* V-Fe-Sn-Pb compound VFe$_2$SnPb$_2$ (Amm2): GAM (remark: doubtful: it includes the strain energy of another functional's geometry) energy of mixing from VFe2Sn3 and VFe2Pb3 in the Cmmm structure 2.287 meV/atom